First-principles data

formula	symmetry	system	method	remark	γ<sub>surf</sub> [J/m²]
(001)-oriented Ni<sub>2</sub>SeTe<sub>2</sub> surface	P-1	film 14.9 angstroms in thickness	HSE	doubtful: it includes the strain energy of another functional's geometry	0.12